According to r2SCAN+rVV10, the Sb2F13(012) surface (space group P-1) (Sb-terminated, with F beneath) (remark: The work function lies outside the usual range, so it may be wrong) has an E_vac − E_F of 10.44 eV.
According to DFT (r2SCAN), the Y5Ga3(010) surface (space group C2/m) (terminated by 2 Y, with Y beneath and, on the other side, Y2Ga2-terminated, with 2 Y beneath) has a mean specific surface energy of 1.17 J/m² and a mean direction-averaged surface stress (tensile positive) of 0.8 N/m.
At the PBE0 level, the (S_O–O_i) defect complex in monoclinic Ga2O3 shows a pairing energy (S_O^0 + O_i^0 ⇌ (S_O–O_i)^0, > 0 is attractive) of 1.44 eV and a pairing energy (S_O^0 + O_i^-2 ⇌ (S_O–O_i)^-2, > 0 is attractive) of -0.19 eV.
According to r2SCAN with HSE06 band edges, the H_i defect in double perovskite Ca2ScSbO6 (in the growth that favours it most) has a formation energy with the Fermi level at midgap of 1.00 eV.
At the r2SCAN with HSE06 band edges level, interstitial O in K2Cd(SeO3)2 (space group R-3m) (remark: further charges may be stable) shows a charge-state transition level (+1/0) referenced to the VBM of 0.78 eV, a charge-state transition level (+1/0) under the CBM of 4.69 eV, a charge-state transition level (-1/-2) referenced to the VBM of 3.91 eV and a charge-state transition level (-1/-2) under the CBM of 1.56 eV.
At the hybrid DFT (HSE06) level, Zn on Sn's site next to Zn on Sn's site in rutile SnO2 (space group P42/mnm) (remark: the host may rearrange around Zn_Sn–Zn_Sn(-1)) shows a pairing energy (Zn_Sn^-1 + Zn_Sn^0 ⇌ (Zn_Sn–Zn_Sn)^-1, > 0 is attractive) of 1.68 eV.
At the DFT (r2SCAN) level, the Y7Ru2Te2(010) surface (space group Imm2) (YTe2-terminated, with Y beneath) shows an E_vac − E_F of 3.99 eV.
At the hybrid DFT (HSE06) level, the double perovskite La2NiRuO6(001) surface (terminated by 2 O, with NiRu beneath, from the bulk band edges) shows a conduction band minimum below the vacuum level of 3.70 eV.
According to r2SCAN with HSE06 band edges, the As_O defect in monoclinic HfO2 (space group P21/c) (site 4e at 0.43 0.17 0.66, in the growth that favours it most) (remark: further charges may be stable) has a formation energy with the Fermi level at midgap of 4.21 eV.
At the DFT (r2SCAN) level, the (0001) surface of Zr5AlPb3 (space group P63/mcm) (ending in Zr3Pb3 over Zr2Al) shows an E_vac − E_F of 3.99 eV.
According to r2SCAN+rVV10 with HSE06 band edges, the V_As defect in Mg2SnSiAs4 (space group I-4) has a number of unpaired spins in charge state +1 of 0.00, a number of unpaired spins in charge state 0 of 1 and a number of unpaired spins in charge state -1 of 0.00.
According to r2SCAN with HSE06 band edges, the Sb_Ge defect in Zn2GeSiP4 (space group I-4) has a photoluminescence linewidth at 300 K for recombination of a valence-band hole with the defect in charge state 0 of 0.28 eV.
According to hybrid DFT (HSE06), the Cu_i defect in corundum (Al2O3) (remark: the host may rearrange around Cu_i(-1)) has a total magnetisation (charge state -1) of 0 μ_B.
According to r2SCAN+rVV10, the (0001) surface of La2Al2I (space group P63/mmc) (ending in half a plane of I over La) has an outward displacement of the outermost I atoms relative to the slab centre of -0.05 Å.
According to r2SCAN+rVV10, the ZnSnBi2(110) surface (space group I-42d) (Bi-terminated, with ZnSn beneath) has an average surface stress (f_xx + f_yy)/2 (positive in tension) of 0.6 N/m.
According to r2SCAN+rVV10 with HSE06 band edges, the F_Te defect in MgCdTe2 (space group P-4m2) (in the growth that favours it most) has a formation energy at the VBM for charge state +1 of 0.45 eV and a formation energy at the VBM for charge state -1 of 3.45 eV.
According to r2SCAN with HSE06 band edges, Bi on In's site in bixbyite In2O3 (space group Ia-3) (site 24d at 0.28 0 0.25, in the growth that favours it most) (remark: further charges may be stable) has a formation energy with the Fermi level at midgap of -0.21 eV.
At the DFT (r2SCAN) level, the ScFe6Ga6(011) surface (space group Immm) (terminated by 2 Fe, with Ga beneath) shows an E_vac − E_F of 4.01 eV.
At the hybrid DFT (HSE06) level, the Cl_O defect in C16H16O5S (space group P-1) (site 2i at 0.1 0.23 0.45) (remark: further charges may be stable) shows a charge-state transition level (+1/0) referenced to the VBM of 1.13 eV and a charge-state transition level (+1/0) under the CBM of 2.68 eV.
At the DFT (r2SCAN) level, a random alloy of Cu3Sb0.75As0.25S4 (space group I-42m) (remark: The semilocal gap was 0.08 eV narrower at other k-points than at the end members' valleys, so the gap is too wide by about that) shows a ΔE_mix of 1.9 meV per atom, an interaction parameter of mixing Ω_mix of 0.080 eV per shared site, a calculated density of 4.67 g/cc and a V/V_Vegard − 1 of 0.0 %.
According to DFT (r2SCAN), the (100) surface of ZrCu2Zn (space group Fm-3m) (ending in half a plane of Cu over ZrZn) has a surface formation energy of 2.06 J/m².
According to r2SCAN with HSE06 band edges, the V_Ge defect in Na8GeAs4 (space group Fd-3m) (in the growth that favours it most) (remark: further charges may be stable) has a formation energy with the Fermi level at midgap of 0.99 eV.
At the r2SCAN with HSE06 band edges level, the F_O defect in Sn(SeO3)2 (space group P21/c) (site 4e at 0.28 0.16 0.2) shows a number of unpaired spins in charge state +1 of 0.00, a number of unpaired spins in charge state 0 of 1 and a number of unpaired spins in charge state -1 of 0.00.
According to hybrid DFT (HSE06), the (100) surface of C10H12MnN2O6 (space group C2/c) (ending in half a plane of H over H, from the bulk band edges) has a conduction band minimum below the vacuum level of 0.39 eV.
According to r2SCAN+U+rVV10, the Cs3CoCl5(110) surface (space group I4/mcm) (terminated by a half-occupied layer of Cs2Cl2, with Cs beneath, from the bulk band edges) has a conduction band minimum below the vacuum level of 2.68 eV.
Experimentally, CdTe (F-43m) has a defect level above the valence band of 57.8 meV (for Li, acceptor) and a defect level above the valence band of 57.8 meV (for Li, acceptor, substitutional, photoluminescence). At the r2SCAN+rVV10 with HSE06 band edges level, the Li_Cd defect in hexagonal CdTe shows a charge-state transition level (0/-1) referenced to the VBM of 0.07 eV and a charge-state transition level (0/-1) under the CBM of 1.54 eV.
According to DFT (r2SCAN), the LuCoC2(011) surface (space group Amm2) (Lu-terminated, with C beneath) has an E_vac − E_F of 1.93 eV.
According to r2SCAN with HSE06 band edges, the Li_Ag defect in monoclinic Ag2CO3 (in equilibrium with the phases into which the crystal would decompose) has a formation energy with the Fermi level at midgap of 0.41 eV.
According to DFT (r2SCAN), the Ag2CuPS4(112) surface (space group I-4) (S-terminated, with 2 S beneath, from the bulk band edges) has a conduction band minimum below the vacuum level of 4.31 eV.
At the r2SCAN with HSE06 band edges level, the V_O defect in Y2OS2 (space group P21/c) (remark: further charges may be stable) shows a photoluminescence linewidth at 300 K for recombination of a valence-band hole with the defect in charge state +1 of 0.48 eV.
At the r2SCAN+U level, a random substitutional alloy of Ti0.75V0.25O2 (space group Pmma) shows an average V–O nearest-neighbor distance of 1.94 Å and an average Ti–O nearest-neighbor distance of 1.96 Å.
At the hybrid DFT (HSE06) level, the Hf_Zr defect in baddeleyite (ZrO2) (remark: shallow levels aren't counted) shows an only stable charge state of 0 e.